Computed values

amorphous Ga2O3, O atom (bonded to 3 Ga at 1.84 to 1.92 Å), defect-free, quenched sample 5
functional: LAK on r2SCAN geometries
remark: such values missed their lab check; a learned potential made the glass
quadrupole coupling C_Q of ¹⁷O: 6.12 MHz

amorphous phase of In-Ga-Zn-O with 1:1:2 cation stoichiometry, O atom (bonded to 3 In and 1 Zn; 2.77 Å from the defect) at an O vacancy (charge +2; the missing O was bonded to 2 In and 2 Zn; nearest metals Zn at 2.3 Å, In at 2.3 Å, In at 2.4 Å, Zn at 2.9 Å and Zn at 3.2 Å)
functional: HSE06 on r2SCAN geometries
remark: such values missed their lab check; a learned potential made the glass; includes a lasting rearrangement of the glass
quadrupole coupling C_Q of ¹⁷O: 1.11 MHz

amorphous In-Ga oxide (In:Ga = 2:1), O atom (bonded to 3 In and 1 Ga at 2.10 to 2.36 Å), defect-free, quenched sample 4
functional: LAK on r2SCAN geometries
remark: such values missed their lab check; a learned potential made the glass
quadrupole coupling C_Q of ¹⁷O: 2.75 MHz

amorphous In-Zn-O with In:Zn = 1:1, O atom (bonded to 2 In and 2 Zn at 1.93 to 2.27 Å), defect-free, melt-quenched sample 7
functional: LAK on r2SCAN geometries
remark: such values missed their lab check; a learned potential made the glass
quadrupole coupling C_Q of ¹⁷O: 2.43 MHz

In₂O₃ in the amorphous state, O atom (neighbours In at 2.07 Å (which has 4 O), In at 2.11 Å (5 O), In at 2.14 Å (5 O); 2.1 Å from the defect) at an O vacancy (charge +2; the missing O was bonded to 4 In; nearest metals In at 2.2 Å, In at 2.6 Å, In at 2.7 Å, In at 2.8 Å and In at 3.6 Å)
functional: HSE06 on r2SCAN geometries
remark: such values missed their lab check; a learned potential made the glass; includes a lasting rearrangement of the glass
quadrupole coupling C_Q of ¹⁷O: 6.32 MHz
field-gradient asymmetry η: 0.09

amorphous phase of In-Ga-Zn-O with 1:3:2 cation stoichiometry, O atom (bonded to 2 Ga and 1 Zn; 3.79 Å from the defect) at an O vacancy (charge +2; the missing O was bonded to 2 Ga and 1 Zn; nearest metals Ga at 1.9 Å, Zn at 2.6 Å, Ga at 2.6 Å, Ga at 3.3 Å and Zn at 3.4 Å)
functional: LAK on r2SCAN geometries
remark: such values missed their lab check; a learned potential made the glass
quadrupole coupling C_Q of ¹⁷O: 5.54 MHz

amorphous phase of In-Ga-Zn-O with 10:1:1 cation stoichiometry, O atom (bonded to 3 In and 1 Zn; 3.37 Å from the defect) at an O vacancy (charge 0; the missing O was bonded to 3 In and 1 Zn; nearest metals In at 2.1 Å, In at 2.1 Å, Zn at 2.6 Å, In at 2.9 Å and Zn at 3.7 Å)
functional: LAK on r2SCAN geometries
remark: such values missed their lab check; a learned potential made the glass
quadrupole coupling C_Q of ¹⁷O: 2.79 MHz

amorphous In-Zn oxide (In:Zn = 5:1), O atom (bonded to 3 In and 1 Zn at 1.93 to 2.30 Å), defect-free, quenched sample 4
functional: r2SCAN with semicore states
remark: such values missed their lab check; a learned potential made the glass
quadrupole coupling C_Q of ¹⁷O: 3.83 MHz